When the band of the O-H stretch of OH bonded to Hf (the 2nd highest in wavenumber of 3 such; one mode per cell) at the reacting site before the step Hf-O-H* + InMe3 → Hf-O-InMe2* + CH4 (earlier: HfCl4 binds at O-H and loses Cl as HCl, then H2O replaces the grafted group's Cl with OH, releasing HCl (three times)) on α-cristobalite SiO2(101) with 4.9 single silanols per nm² (1.6 nm² cell) is calculated with r²SCAN+rVV10, the mean bond length ⟨r⟩ of the stretching bonds is 0.959 Å and the longitudinal Cartesian force constant between the bonded atoms is 51.2 eV/Å². When an In atom (neighbours O at 2.10, 2.15, 2.17, 2.20, 2.23 and 2.24 Å; nearest metal Zn at 3.04 Å) in amorphous InGaZnO_x (In/Ga/Zn molar ratio 2/1/2) (sample 5, generated by quenching, no defect introduced) is calculated with r²SCAN ΔSCF (remark: not checked against measurements; a learned potential made the glass), the In 3d core-level shift (CLS) from the mean In binding energy in the pristine film is -0.15 eV.